DFT results

SiC [P63mc], substitutional Hf on the Si site at the (6,2) double Shockley stacking fault on the (0001) plane, 4H, Zhdanov notation read toward the Si face, charge state 0, relative to the same defect on the bulk cubic site
functional: HSE06 on r2SCAN geometries (VASP)
remark: not checked against measurements
E_site (cubic stacking, 0.9 Å from the fault midplane toward the anion face): 0.202 eV
site energy at 1.6 Å from the fault center toward the cation face (cubic stacking): 0.201 eV
site energy at 4.1 Å from the fault center toward the cation face (cubic stacking): 0.193 eV

reaction CoH(CO)3(g) + e⁻ → Co(CO)3⁺(g) + H(g) + 2e⁻
functional: r2SCAN-D4//ωB97X-D3(BJ)
remark: not checked against measurements
thermodynamic energy threshold E_thr at 0 K: 10.18 eV

HfSiO4 [I41/amd], P on Si's site next to a vacancy of Hf, charge -1, C1 symmetry
functional: r²SCAN
remark: further local modes may be missing
average P–O bond length over 4 bonds to the defect P: 1.540 angstrom
d(O–O) at the defect: 1.487 angstrom
net spin magnetic moment: 0 μB

interstitial H in amorphous Ga-Zn oxide (Ga:Zn = 1:5), 150-atom sample no. 7
functional: r2SCAN + transition-state theory
remark: a learned potential made the glass; not checked against measurements
kinetic isotope effect for diffusion, DH/DD, at 100 °C: 2.1
kinetic isotope effect for diffusion, DH/DD, at 200 °C: 1.8
kinetic isotope effect for diffusion, DH/DD, at 300 °C: 1.6
kinetic isotope effect for diffusion, DH/DD, at 400 °C: 1.5

reaction RhCp(CO)2* + H* → Rh(CO)2* + CpH* on Rh(111)
functional: optB88-vdW//rev-vdW-DF2
remark: the same calculation in rev-vdW-DF2 missed its lab check; the path may rise further; only an estimate, as no saddle converged
E_act vs. separately adsorbed reactants: 0.39 eV

bond scission of adsorbed CH3I that gives CH3* and I* on iridium (111)
functional: RPBE//rev-vdW-DF2
Ea from the adsorbed reactant: 0.73 eV
transition-state energy referenced to the vapor-phase reactant: 0.46 eV

amorphous Si3N4 film surface with NH2 and NH site densities of 4.3 and 4.3 nm⁻², respectively, reaction nPrCOOH → C4H7O2* + H* (by O-H scission, opening one of the surface's Si-N bonds; nPrCOOH = butanoic acid), 1.16 nm² supercell
functional: rev-vdW-DF2//r2SCAN+rVV10
remark: not checked against measurements; its edge-sharing tetrahedra may be unusually reactive; one patch of a glass that a learned potential made; the slab has a lower form
reaction energy from the separated reactants to the adsorbed products: -1.04 eV

anatase modification of TiO2, (101) film biaxially strained by +1%, C2/m structure, indexed on the parent anatase cell, single domain, clamped at constant strain, 0 K
functional: PBEsol
remark: the same calculation in r2SCAN+rVV10 missed its lab check
orientationally averaged static dielectric constant: 56.3
out-of-plane ε(0): 53.4
static κ along the a axis: 58.7
static permittivity εb: 80.1
εc(0): 30.2

amorphous Al2O3 with 7.2 OH per nm², C atom (in C2F3O2; bonded to 2 O and C) of reacted CF3COOH (split into C2F3O2 (on Al) and H (on O)), coverage 0.90 per nm²
functional: HSE06 ΔSCF on r2SCAN+rVV10 geometries
remark: its lab check passed, but had no case like this; one small patch, and a learned potential made the glass; the surface is metastable, as it has a lower form; other products may be lower; less sure, as electrons probably drifted into a level that the hole pulls down
EB(C 1s) (adsorbate-free surface E_vac = 0, calibrated to one experimental line): 294.90 eV

amorphous Si2N2O surface model with NH2, OH and NH groups at respective areal densities of 1.7, 3.4 and 3.4 nm⁻², MoF6 adsorbed, in-plane cell area 1.18 nm², pressure of the gas 10 Pa
functional: transition-state theory on HSE06-D3(BJ)//r2SCAN+rVV10
remark: not checked against measurements; includes a surface proton's move; one patch of a glass that a learned potential made; the slab has a lower form
log10 of the equilibrium fractional coverage by the intact molecule at 250 °C, ignoring reactions: -3.6

C DB backed by three Si atoms near the interface of SiO2 with the polar faces of 4H-SiC, interface model 4, 0.8 Å into the 4H-SiC from interface 2, the C face, (000-1), of 4H-SiC against SiO2, total charge 0, reaction: C• + H2 → C-H + H
functional: HISS
remark: one path at one site in one model; the products have a lower arrangement; the same calculation in HSE06 missed its lab check
reverse reaction barrier: 0.54 eV

subsurface interstitial F under the Al/Sc-terminated Al3Sc(111) surface, 1.1 F atoms/nm², most stable site up to 2.15 Å deep
functional: rev-vdW-DF2
maximal displacement magnitude among host atoms: 0.66 angstrom
lattice distortion energy of the host: 0.66 eV

TaSi2 [P6222], Cu at the Ta position (Cu_Ta)
functional: PBEsol + defect scattering theory
remark: not checked against measurements
isotropic average of the dilute-limit defect resistivity per at.%: 71.1 μΩ cm per at.%

gaseous Mo(NtBu)Cl2⁻, doublet, anion of: (tert-butylimido)dichloromolybdenum
functional: ωB97X-D3(BJ)
remark: a ground state's spin is unsure
ZPVE: 3.500 eV

gas-phase dissociation GaMe3⁺ → GaMe2 + CH3⁺
functional: ωB97M-V//ωB97X-D3(BJ)
remark: not checked against measurements
ΔE of dissociation at 0 K: 4.39 eV

initial complex formed between NbCl5 and SiF2 in the gas phase en route to the insertion product Nb(SiClF2)Cl4, in the singlet electronic state
functional: PW6B95-D3(BJ)//ωB97X-D3(BJ)
remark: not checked against measurements
enthalpy minus the summed enthalpies of the isolated reactants, all at 298 K: -38.7 kJ/mol

amorphous InGaZnO4 cooled from the melt at 270 K/ps, Ga atom (neighbours O at 1.82, 1.83, 1.87 and 1.89 Å; nearest metal In at 3.01 Å; 2.6 Å from the defect) at interstitial H (charge +1; as a hydroxyl; nearest metals Zn at 2.4 Å, Zn at 2.5 Å, Zn at 2.6 Å, Ga at 2.6 Å and In at 2.6 Å)
functional: HSE06 on r2SCAN geometries
remark: such values missed their lab check; a learned potential made the glass
⁷¹Ga quadrupole coupling constant (C_Q): -19.2 MHz
EFG asymmetry parameter η: 0.77

H_i defect in amorphous In-Zn oxide, cation ratio In:Zn = 5:1, simulation cell of 174 atoms, sample ID 7
functional: r²SCAN
remark: a learned potential made the glass; the activation energy is too high, to judge by measurements
long-range migration barrier from the lowest-energy site, charge state +1: 1.20 eV

B at the Ir(111)/TiN(111) coincidence interface with N-terminated TiN, areal solute density 1/1.02 nm⁻², commensurate 16:13 surface cells, θ = 13.9°, ε(TiN) = 0.8%, 0.8%
functional: r²SCAN
remark: not checked against measurements; an idealized interface, with no sites tried inside the TiN
EFS^seg, bulk Ir interstitial site to TiN fracture surface (negative if bound): -2.45 eV

tricarbonyl(1,3-cyclohexadiene)ruthenium adsorbed on bare Co(0001), adsorbed as the whole molecule, 1.19 per square nanometre
functional: rev-vdW-DF2
shortest bond length between an Ru atom of the adsorbate and an Co atom of the surface: 2.54 angstrom

gas-phase dissociation Zr(OtBu)4⁺ → Zr(OtBu)3 + OtBu⁺ (rearranged)
functional: ωB97M-V//ωB97X-D3(BJ)
remark: not checked against measurements
ΔE of dissociation at 0 K: 2.36 eV

the reaction CH3C(CH2)NCCHN* → CH3C(CH)NCCHN* + H* on Co/Si-terminated CoSi(100)
functional: r2SCAN+rVV10//rev-vdW-DF2
remark: not checked against measurements; the slab's lower magnetic state isn't used
reaction energy with each species adsorbed separately: 0.60 eV

aqueous cleavage of the Si-C bond of SiF-CH2 at a corner of the cage Si4(CH2)6, whose other corners bear H (a cluster model of SiC) by water, in neat water with 3 additional explicit waters, associative route
functional: PBE0-D3(BJ)/SMD//B3LYP-D4
remark: this method missed its lab check; the change with temperature is unreliable
log₁₀(k_TST/s⁻¹) per bond (pure H₂O, 80 °C): -16.0
log₁₀(k_TST/s⁻¹) per bond (pure H₂O, 160 °C): -12.0

Ni5Al3 [Cmmm], single Al self-diffusion hop by the vacancy mechanism, 3.28 Å hop between equivalent Al 4j sites, jump vector (0, -0.44, 0) in fractional coordinates, a < b
functional: PBEsol + a wind-force scattering model
remark: the same calculation in r2SCAN missed its lab check; its sign is often wrong in transition metals
electromigration wind-force coefficient K, Z*_wind × ρ, with j parallel to the jump vector (negative = force in the direction of electron flow): 102 μΩ-cm